Simulation summary

HSE06 ΔSCF on r2SCAN+rVV10 geometries gives a Cl atom (bonded to Ti; Cl-Ti 2.17 Å) of intact adsorbed TiCl4 on fluorinated monoclinic HfO2(001), with 7.6 bridging F per nm² (coverage 0.95 per nm²) (remark: its lab check passed, but had no case like this; one of several forms of this termination; the surface is metastable, as it has a lower form) a binding energy E_b of the chlorine 2p3/2 level with respect to the vacuum level of the surface without adsorbates (calibrated to one measured line) of 204.86 eV.